Simulation summary

B₂AsSb (R3m, No. 160)
functional: HSE06+D3(BJ)
calculated largest spacing between adjacent energy levels near the Fermi level: 1.365 eV
calculated HOMO-LUMO energy gap ΔEHL: 1.365 eV